Q: What does HSE06+D3(BJ) give for hafnium zirconium vanadium selenide (HfZrVSe6) (R3, No. 146)?
A: The calculated E_gap is 0.0 eV.